Simulation summary

orthorhombic Ta3S2 in Aem2, no. 39, (100) plane strained biaxially by +1.5% by CHGNet 0.3.0 (machine-learned potential) -> strain energy 1.902 meV atom⁻¹, mean biaxial stress (tension positive) 1.058 GPa
trigonal LaLuO3 in P3m1, no. 156, biaxially strained by +1.5% in the (0001) plane, cell otherwise fixed by DFT (PBEsol) -> strain energy 6.846 meV atom⁻¹, mean biaxial stress (tension positive) 5.327 GPa
trigonal Au2CuGe3 in P-3m1, no. 164, (0001) plane strained biaxially by +0.75% by MACE-MPA-0 (machine-learned potential) -> strain energy 0.778 meV atom⁻¹, mean biaxial stress (tension positive) 0.883 GPa
hexagonal Cd4Ca4As3PCl4 in P-6m2, no. 187, (0001) plane strained biaxially by -0.5% by PET-OMAD-S (machine-learned potential) -> strain energy 0.558 meV atom⁻¹, mean biaxial stress (tension positive) -0.659 GPa
monoclinic InAlGa2As2Bi2 in Pm, no. 6, sheared by +2.4% between the [001] and [010] axes by DFT (PBEsol) -> strain energy 1.204 meV atom⁻¹, tangential stress 0.569 GPa
zincblende GaN in F-43m, no. 216, (001) plane strained biaxially by +3% by DFT (r2SCAN) -> strain energy 16.23 meV atom⁻¹, mean biaxial stress (tension positive) 7.382 GPa
monoclinic PtPd2NiSi4 in Pm, no. 6, (001) plane strained biaxially by -0.8% by PET-OMat-S (machine-learned potential) -> strain energy 1.154 meV atom⁻¹, mean biaxial stress (tension positive) -1.669 GPa
half-Heusler LiMgP in F-43m, -0.5% uniaxial strain along [110] by DFT (PBEsol) -> strain energy 0.165 meV atom⁻¹, uniaxial stress (tension positive) -0.523 GPa
C15 ZrV2, biaxially strained by -3.6% in the (001) plane, cell otherwise fixed by PET-OMAD-S (machine-learned potential) -> strain energy 36.46 meV atom⁻¹, mean biaxial stress (tension positive) -11.11 GPa
rhombohedral ordered PdSe0.75S1.25 in R3, no. 146, biaxially strained by +3% in the (10-10) plane, cell otherwise fixed by DFT (r2SCAN) (remark: doubtful) -> strain energy 19.48 meV atom⁻¹
wurtzite CdSe in P6_3mc, no. 186, (0001) plane strained biaxially by +1.5% by DFT (PBEsol) -> strain energy 3.037 meV atom⁻¹, mean biaxial stress (tension positive) 1.235 GPa
chloromagnesite (MgCl2), (0001) plane strained biaxially by +2% by PBEsol+D3(BJ) -> strain energy 3.681 meV atom⁻¹, mean biaxial stress (tension positive) 1.643 GPa
hexagonal RbPb2PBr2 in P-6m2, no. 187, (0001) plane strained biaxially by -2% by DFT (PBEsol) -> strain energy 4.222 meV atom⁻¹, mean biaxial stress (tension positive) -1.060 GPa
cubic BaTiO3 in Pm-3m, no. 221, (111) plane strained biaxially by -1.2% by DFT (PBE) -> strain energy 4.699 meV atom⁻¹, mean biaxial stress (tension positive) -4.562 GPa
tetragonal TiSi3C4 in P-4m2, no. 115, +2.4% strain along the [001] axis, no transverse cell relaxation by GFN1-xTB (tight binding) -> strain energy 5.125 meV atom⁻¹, uniaxial stress (tension positive) 5.958 GPa
Mg7SiN6 in Ibam, -1.6% biaxial strain in the (001) plane by DFT (PBE) -> strain energy 4.685 meV atom⁻¹, mean biaxial stress (tension positive) -4.012 GPa
CuPt-ordered In2AsSb in R3m, +0.75% biaxial strain in the (10-10) plane by CHGNet 0.3.0 (machine-learned potential) -> strain energy 0.028 meV atom⁻¹, mean biaxial stress (tension positive) -0.006 GPa
orthorhombic Nb2WRuO8 in Cmm2, no. 35, (001) plane strained biaxially by +1% by PET-OMat-S (machine-learned potential) -> strain energy 2.291 meV atom⁻¹, mean biaxial stress (tension positive) 3.116 GPa
tetragonal ordered In0.5Al0.5Bi in P-4m2, no. 115, biaxially strained by +2.4% in the (001) plane, cell otherwise fixed by DFT (PBE) -> strain energy 9.582 meV atom⁻¹, mean biaxial stress (tension positive) 1.661 GPa
rhombohedral Pb2SnHfO6 in R3m, no. 160, uniaxial strain ∥ [11-20]: -1.5% by DFT (PBE) -> strain energy 2.006 meV atom⁻¹, uniaxial stress (tension positive) -2.806 GPa
monoclinic SnSi4C2Ge3 in Cm, no. 8, uniaxial strain ∥ [001]: -2% by PET-OMat-S (machine-learned potential) -> strain energy 4.241 meV atom⁻¹, uniaxial stress (tension positive) -3.917 GPa
hexagonal YMn6Sn6 in P6/mmm, no. 191, uniaxial strain ∥ [0001]: +2.4% by SevenNet-l3i5 (machine-learned potential) -> strain energy 5.767 meV atom⁻¹, uniaxial stress (tension positive) 4.128 GPa
4H-SiC in P63mc, -2% uniaxial strain along [11-20] by GFN1-xTB (tight binding) -> strain energy 5.082 meV atom⁻¹, uniaxial stress (tension positive) -7.241 GPa
Cs4HgCdTe2 in R-3m, -2% biaxial strain in the (0001) plane by PET-OMAD-S (machine-learned potential) -> strain energy 3.783 meV atom⁻¹, mean biaxial stress (tension positive) -0.749 GPa